amorphous form of InGaZnO4, O atom (neighbours Zn at 2.04 Å (which has 4 O), In at 2.08 Å (5 O), Zn at 2.09 Å (4 O), In at 2.11 Å (5 O); 2.75 Å from the defect) at an O vacancy (charge 0; the missing O was bonded to 2 In and 1 Zn; nearest metals Zn at 1.7 Å, In at 1.8 Å, In at 2.2 Å, Zn at 2.7 Å and Zn at 3.1 Å), broadening width 1 eV, energies corrected to reproduce the experimental peak in ZnO; LAK with a full core hole on r2SCAN geometries (remark: such values missed their lab check; a learned potential made the glass); onset of the O K-edge absorption (where the cross-section reaches 0.25 Mb): 531.27 eV; centroid of the O K-edge absorption (over 528 to 548 eV): 538.54 eV; peak energy of the O K-edge absorption (1st of 3 peaks): 532.3 eV; peak energy of the O K-edge absorption (2nd of 3 peaks): 535.5 eV; peak energy of the O K-edge absorption (3rd of 3 peaks): 538.1 eV